Computed values

Compound; Symmetry; System; Method; Remark; Formation energy [eV]
ordered Hf₀.₅Zr₀.₅NbSn; I4mm; neutral V_Hf center, 30-atom cell, from the pure elements; GGA-PBEsol; -; 2.7
GeSi₅; R3; neutral Hᵢ center, 48-atom cell, Si-rich; LDA; doubtful: it includes the strain energy of another functional's geometry; 1.2
La2AgSi2; P4/mbm; neutral B interstitial, 30-atom cell, from the pure elements; GGA-PBEsol; -; 0.7
IrPd7; Fm-3m; neutral Pd vacancy (next to 2 Ir and 10 Pd), 32-atom cell, Ir-rich; HSE; doubtful: it includes the strain energy of another functional's geometry; 1.4
Hf2Mo4CN5; C2; neutral Hf vacancy, 36-atom cell, from the pure elements; r²SCAN; -; 3.9
ordered Cd₀.₅Hg₀.₃₇₅Zn₀.₁₂₅S; Pm; neutral V_Hg center (site 1 of 3), 32-atom cell, from the pure elements; BEEF-vdW; doubtful: it includes the strain energy of another functional's geometry; 1.9
Sr₃Rh₂Zn; R-3c; neutral V_Zn center, 24-atom cell, from the pure elements; HSE; doubtful: it includes the strain energy of another functional's geometry; 1.3
YPtZnAl₂; I4mm; neutral V_Y center, 25-atom cell, from the pure elements; GGA-PBEsol; -; 4.1
ordered In₀.₂Ga₀.₂Al₀.₆As; Cm; neutral V_As center (site 2 of 5), 30-atom cell, from the pure elements; r²SCAN; -; 4.5
La₂IrPd₃Ga₄; P-4m2; neutral Pd_La center, 30-atom cell, from the pure elements; GGA-PBEsol; -; 2.9
Ba3Rh2O7; I4/mmm; neutral O vacancy (site 2 of 3), 24-atom cell, from the pure elements; HSE; doubtful: it includes the strain energy of another functional's geometry; 2.4
NbRu₅NiAl₅; I-4m2; neutral V_Ru center (next to 6 Al, 2 Nb and 6 Ru), 24-atom cell, from the pure elements; HSE; doubtful: it includes the strain energy of another functional's geometry; 2.3